compound; space group; case; functional; result
NbWMo2S8; P1; P substituting for S (site 5 of 8), 1 in 24; r2SCAN+D3(BJ); "lattice constant a 3.227 Å; lattice constant b 7.054 Å; lattice constant c 9.555 Å; mean distance from the doped site to its 3 nearest neighbours 2.408 Å; change in volume per atom -0.534 %"
AlN₆Sc₅; C2/m; hafnium at the scandium position (Hf_Sc) (site 1 of 3), 1 in 10; r²SCAN; "lattice constant a 16.29 Å; lattice constant b 3.136 Å; lattice constant c 5.455 Å; mean distance from the doped site to its 6 nearest neighbours 2.199 Å; change in volume per atom -0.083 %"